Computed values

Calculations on neopentane adsorbed on α-cristobalite SiO2(101) with 4.9 single silanols per nm² (coverage 0.61 per nm², intact) with r2SCAN+rVV10 yield a shortest nonbonded distance from C of the adsorbed species to H of the substrate surface of 2.41 Å.